tetragonal Co6InN3 (space group P-4m2) by DFT (r2SCAN) (remark: the magnetic order is undecided) => total magnetic moment per atom 0.00 μ_B/atom
Ca3Zr4As3 (space group P21/m) by DFT (r2SCAN) => total magnetic moment per atom 0.00 μ_B/atom
monoclinic CuCF6 (space group C2/m) by r2SCAN+rVV10 => total magnetic moment per atom 0.00 μ_B/atom
hexagonal Ti4SiN3 (space group P6_3/mmc) by DFT (r2SCAN) => total magnetic moment per atom 0.00 μ_B/atom
ZnNiFeScO5 (space group P3m1) by r2SCAN+U => total magnetic moment per atom 0.00 μ_B/atom
monoclinic La2MgMoO6 (space group P2_1/c) by DFT (r2SCAN) => total magnetic moment per atom 0.00 μ_B/atom
monoclinic CaLaCoRuO6 (space group P2_1) by r2SCAN+U => total magnetic moment per atom 0.00 μ_B/atom
orthorhombic Ta7B2 (space group Pmmn) by DFT (r2SCAN) => total magnetic moment per atom 0.00 μ_B/atom
orthorhombic HfMnAl (space group Imma) by DFT (r2SCAN) => total magnetic moment per atom 0.00 μ_B/atom
CrS (space group P42/mmc) by DFT (r2SCAN) => total magnetic moment per atom 0.00 μ_B/atom
monoclinic Sc2Mn5 (space group Cm) by DFT (r2SCAN) (remark: the magnetic order is undecided) => total magnetic moment per atom 0.00 μ_B/atom
hexagonal Y2AgCuO4 (space group P-6m2) by DFT (r2SCAN) => total magnetic moment per atom 0.00 μ_B/atom